First-principles data

[rev-vdW-DF2] CCF/Ir(111): shortest C-Ir distance (adsorbate C, surface Ir) = 1.90 Å, intramolecular C–C bond length of the adsorbed species = 1.40 Å, d_C–F of the adsorbed species = 1.30 Å